crystal & space group & case & functional & remark & result \\
\hline
NbMoAlC & P-3m1 & - & PET-OMAD-S (machine-learned potential) & - & shear modulus (Hill average) 106.5 GPa; Young's modulus (Hill average) 264.7 GPa; elastic constant C11 286.4 GPa; elastic constant C12 93.39 GPa; elastic constant C13 120.2 GPa; elastic constant C33 304.1 GPa \\
MnFe4Ni3 & C2 & - & MEAM (force field) & - & shear modulus (Hill average) 56.31 GPa; Young's modulus (Hill average) 152.0 GPa; Poisson's ratio (Hill average) 0.349; longitudinal speed of sound in a polycrystal 5.481 km/s; transverse speed of sound in a polycrystal 2.638 km/s; elastic Debye temperature 389.4 K \\
TiMn2B4 & Immm & - & PET-OMat-S (machine-learned potential) & - & shear modulus (Hill average) 196.7 GPa; Young's modulus (Hill average) 472.6 GPa; Poisson's ratio (Hill average) 0.201; longitudinal speed of sound in a polycrystal 9.664 km/s; transverse speed of sound in a polycrystal 5.910 km/s; elastic Debye temperature 953.3 K \\
LuCuSSe & C2/m & - & PET-OMAD-S (machine-learned potential) & - & shear modulus (Hill average) 27.25 GPa; Young's modulus (Hill average) 70.82 GPa; Poisson's ratio (Hill average) 0.299; longitudinal speed of sound in a polycrystal 3.645 km/s; transverse speed of sound in a polycrystal 1.951 km/s; elastic Debye temperature 237.9 K \\
LuAu2O4 & I41/a & - & MACE-MPA-0 (machine-learned potential) & - & shear modulus (Hill average) 54.38 GPa; Young's modulus (Hill average) 145.9 GPa; elastic constant C11 222.9 GPa; elastic constant C12 111.1 GPa; elastic constant C13 111.5 GPa; elastic constant C33 272.2 GPa \\
Sr2Zn3Al5 & P-4m2 & - & PET-OMAD-S (machine-learned potential) & - & shear modulus (Hill average) 32.38 GPa; Young's modulus (Hill average) 80.87 GPa; elastic constant C11 88.16 GPa; elastic constant C12 29.68 GPa; elastic constant C13 39.74 GPa; elastic constant C33 89.15 GPa \\
In4CO4 & Cmc21 & - & SevenNet-l3i5 (machine-learned potential) & - & shear modulus (Hill average) 25.70 GPa; Young's modulus (Hill average) 68.45 GPa; Poisson's ratio (Hill average) 0.332; longitudinal speed of sound in a polycrystal 4.449 km/s; transverse speed of sound in a polycrystal 2.232 km/s; elastic Debye temperature 278.6 K \\
YCuSi & P63/mmc & - & PET-OMat-S (machine-learned potential) & - & shear modulus (Hill average) 59.25 GPa; Young's modulus (Hill average) 147.1 GPa; elastic constant C11 200.4 GPa; elastic constant C12 55.37 GPa; elastic constant C13 65.07 GPa; elastic constant C33 110.5 GPa \\
NaMgBiI6 & P312 & - & DFT (r2SCAN) & - & shear modulus (Hill average) 7.11 GPa; Young's modulus (Hill average) 18.48 GPa; elastic constant C11 30.58 GPa; elastic constant C12 13.33 GPa; elastic constant C13 8.73 GPa \\
AgInSTe & R3m & - & PET-OMat-S (machine-learned potential) & - & shear modulus (Hill average) 7.94 GPa; Young's modulus (Hill average) 22.40 GPa; elastic constant C11 54.33 GPa; elastic constant C12 42.79 GPa; elastic constant C13 30.24 GPa; elastic constant C33 62.71 GPa \\
Cu3VS3Te & R3m & - & SevenNet-l3i5 (machine-learned potential) & - & shear modulus (Hill average) 17.91 GPa; Young's modulus (Hill average) 46.97 GPa; elastic constant C11 61.83 GPa; elastic constant C12 26.68 GPa; elastic constant C13 32.58 GPa; elastic constant C33 66.78 GPa \\
KNiO6I & P312 & - & LDA+U & - & shear modulus (Hill average) 32.16 GPa; Young's modulus (Hill average) 83.57 GPa; elastic constant C11 178.1 GPa; elastic constant C12 84.36 GPa; elastic constant C13 34.21 GPa \\
ordered SrZn2Ge0.5Si1.5 & P-4m2 & - & PET-MAD-S 1.6 (machine-learned potential) & - & shear modulus (Hill average) 34.59 GPa; Young's modulus (Hill average) 88.03 GPa; elastic constant C11 101.2 GPa; elastic constant C12 44.35 GPa; elastic constant C13 41.25 GPa; elastic constant C33 125.6 GPa \\
Zr3Ta3Ir2 & Pmm2 & - & PET-MAD-S 1.6 (machine-learned potential) & - & shear modulus (Hill average) 29.20 GPa; Young's modulus (Hill average) 82.28 GPa; Poisson's ratio (Hill average) 0.409; longitudinal speed of sound in a polycrystal 3.724 km/s; transverse speed of sound in a polycrystal 1.462 km/s; elastic Debye temperature 187.4 K \\
Nb6Mo5Ti & Immm & - & PET-OMat-S (machine-learned potential) & - & shear modulus (Hill average) 42.27 GPa; Young's modulus (Hill average) 118.2 GPa; Poisson's ratio (Hill average) 0.398; longitudinal speed of sound in a polycrystal 5.324 km/s; transverse speed of sound in a polycrystal 2.188 km/s; elastic Debye temperature 286.7 K \\
Ir5Pd & P4/mmm & - & MACE-MPA-0 (machine-learned potential) & - & shear modulus (Hill average) 172.2 GPa; Young's modulus (Hill average) 442.7 GPa; elastic constant C11 631.4 GPa; elastic constant C12 200.4 GPa; elastic constant C13 241.2 GPa; elastic constant C33 483.7 GPa \\
NbCu2 & I4/mmm & on the lattice of MoCu2 & MACE-MPA-0 (machine-learned potential) & - & shear modulus (Hill average) 46.99 GPa; Young's modulus (Hill average) 129.7 GPa; elastic constant C11 241.4 GPa; elastic constant C12 144.3 GPa; elastic constant C13 158.4 GPa; elastic constant C33 222.7 GPa \\
Ti15Cd6Bi2As & Fmmm & - & PET-MAD-S 1.6 (machine-learned potential) & - & shear modulus (Hill average) 42.04 GPa; Young's modulus (Hill average) 110.6 GPa; Poisson's ratio (Hill average) 0.315; longitudinal speed of sound in a polycrystal 4.645 km/s; transverse speed of sound in a polycrystal 2.413 km/s; elastic Debye temperature 306.4 K \\
Hf4Cu3 & I4/mmm & - & PET-OMAD-S (machine-learned potential) & - & shear modulus (Hill average) 48.95 GPa; Young's modulus (Hill average) 129.1 GPa; elastic constant C11 163.4 GPa; elastic constant C12 89.74 GPa; elastic constant C13 101.7 GPa; elastic constant C33 156.9 GPa \\
Al2CS & R-3m & - & PET-MAD-S 1.6 (machine-learned potential) & - & shear modulus (Hill average) 117.6 GPa; Young's modulus (Hill average) 276.3 GPa; elastic constant C11 338.9 GPa; elastic constant C12 39.97 GPa; elastic constant C13 34.77 GPa; elastic constant C33 378.5 GPa \\
Y4PdAu2Zn & R-3m & - & MACE-MPA-0 (machine-learned potential) & - & shear modulus (Hill average) 31.55 GPa; Young's modulus (Hill average) 82.95 GPa; elastic constant C11 116.3 GPa; elastic constant C12 55.00 GPa; elastic constant C13 51.46 GPa; elastic constant C33 122.1 GPa \\
YAuPd4 & F-43m & - & PET-OMat-S (machine-learned potential) & - & shear modulus (Hill average) 48.97 GPa; Young's modulus (Hill average) 130.6 GPa; elastic constant C11 182.2 GPa; elastic constant C12 105.2 GPa; elastic constant C44 57.54 GPa; Poisson's ratio (Hill average) 0.334 \\
NaPuCO5 & P63/mmc & - & MACE-MPA-0 (machine-learned potential) & - & shear modulus (Hill average) 13.71 GPa; Young's modulus (Hill average) 36.77 GPa; elastic constant C11 90.44 GPa; elastic constant C12 64.45 GPa; elastic constant C13 11.32 GPa; elastic constant C33 42.83 GPa \\
Hf6CdBi2 & P-62m & - & SevenNet-l3i5 (machine-learned potential) & doubtful: it relaxed to a cell whose proportions differ from the given one's by over 8% & shear modulus (Hill average) 25.46 GPa; Young's modulus (Hill average) 70.97 GPa; elastic constant C11 137.1 GPa; elastic constant C12 102.6 GPa; elastic constant C13 98.27 GPa; elastic constant C33 133.0 GPa \\